Simulation summary

According to r²SCAN, In_C–Va_C in diamond (carbon) (in the lowest form on its migration path) (remark: depends on the cell's size; this method missed its lab check) has a V_rel (q = -2, E_F = VBM) of 11.2 Å3 and a relaxation volume in charge state -2 with the Fermi level at the conduction band minimum of 9.6 Å3.
According to r²SCAN, a Feᵢ center in theta-alumina (in the lowest form on its migration path) (remark: not checked against measurements) has a V_rel (q = +1, E_F = VBM) of 12.7 Å3 and a relaxation volume in charge state +1 with the Fermi level at the conduction band minimum of 19.8 Å3.
According to r²SCAN, F_O–Y_Hf in monoclinic hafnium oxide (P2₁/c, monoclinic) (in its lowest form at each charge) (remark: not checked against measurements) has a relaxation volume of the defect with charge 0 of 6.8 Å3, a dE_f/dε for biaxial strain in the (001) plane, tension positive, q = 0 of -113 meV/% and a formation energy change per unit tensile strain under [100] uniaxial stress, defect charge 0 of -46 meV/%.
According to r²SCAN, N on O's site next to N on O's site in alpha-quartz GeO2 (P3121) (in its lowest form at each charge) (remark: not checked against measurements) has a relaxation volume of the defect with charge 0 of -17.1 Å3, a dE_f/dε for biaxial strain in the (001) plane, tension positive, q = 0 of 91 meV/%, a strain derivative of the defect formation energy for uniaxial stress along [100] (tensile strain positive), charge state 0, minimum over defect orientations of -27 meV/% and a strain derivative of the defect formation energy for uniaxial stress along [100] (tensile strain positive), charge state 0, maximum over defect orientations of 97 meV/%.
According to GGA-PBEsol, Zn on Ga's site next to a vacancy of Ga in zinc-blende GaP (F-43m) (in the lowest form on its migration path) (remark: the pair may not be bound; a rival form or path lies close; not checked against measurements) has a V_rel (q = -4, E_F = VBM) of -16.2 Å3 and a relaxation volume in charge state -4 with the Fermi level at the conduction band minimum of -2.6 Å3.